[r2SCAN] Ca2NiSi3 (space group Fmmm): mean interband ε2 from 800 to 2500 nm = 19
[r2SCAN+rVV10 shifted to the HSE06 gap] Cs4ZnH6 (space group Cm): refractive index at 589 nm (at 4° from c) = 1.77, refractive index at 589 nm (along b) = 1.78, refractive index at 589 nm (nearly perpendicular to the bc plane) = 1.81
[r2SCAN+U] MnN3O6Rb (space group R3): quadrupole coupling size (Mn) = 15.6 MHz, highest NQR line (Mn) = 4.68 MHz, field gradient Vzz (N) = -10.9 ×10²¹ V/m², field gradient's asymmetry (N) = 0.31, quadrupole coupling size (N) = 5.38 MHz, highest NQR line (N) = 4.45 MHz
[r2SCAN] Au5Ba6Ge (space group Cmmm): plasma frequency = 2.54 eV, rms Fermi velocity = 3.15 ×10⁵ m/s, resistivity times mean free path = 26.1 ×10⁻¹⁶ Ω m², lowest plasma frequency = 2.13 eV, highest plasma frequency = 2.79 eV, resistivity times mean free path along best axis = 21.8 ×10⁻¹⁶ Ω m²
[r2SCAN+rVV10 shifted to the HSE06 gap] Ba2S6TaY (space group Fm-3m): direct absorption at 589 nm = 16 per μm, efficiency of an ideal solar cell 0.5 μm thick by direct absorption = 21.0 %
[r2SCAN] AlO6PtSr2 (space group R-3m): mean Bader basin volume (Sr) = 16.2 Å³, mean Bader basin volume (Pt) = 11.3 Å³, mean Bader basin volume (Al) = 3.1 Å³, mean Bader basin volume (O) = 12.6 Å³
[r2SCAN+rVV10] MnTe6Tl2V2 (space group C2/m): formation energy = -0.43 eV per atom
[r2SCAN+rVV10] Cd2NaRbSb2 (space group P-3m1): electrons per atom (filled shells, Rb 4p) = 6.0, band centre from the valence band top (filled shells, Rb 4p) = -11.80 eV, electrons per atom (filled shells, Cd 4d) = 10, band centre from the valence band top (filled shells, Cd 4d) = -9.08 eV, electrons per atom (filled shells, Sb 5s) = 1.8, band centre from the valence band top (filled shells, Sb 5s) = -8.96 eV
[r2SCAN+U] LiO4PV (space group Cmcm): electron density of states mass = 1.4 m_e, effective density of conduction states at 300 K = 4.2e+19 per cm³, distance to the next conduction band of its spin = 0.25 eV, hole mass = 12 m_e, hole density of states mass = 11 m_e, effective density of valence states at 300 K = 9.6e+20 per cm³
[r2SCAN] I3Lu3Na2O12Te4 (space group P2/c): volume = 17.8 Å³ per atom
[r2SCAN] AuMnNNi2 (space group P4/mmm): nearest neighbours (Ni–N) = 1.92 Å, nearest neighbours (Mn–N) = 1.96 Å, nearest neighbours (Mn–Au) = 2.72 Å
[r2SCAN] SrMg3Au (space group P21/m): mean Bader charge (Sr) = 1.29 e, mean Bader charge (Mg) = 0.53 e, mean Bader charge (Au) = -2.89 e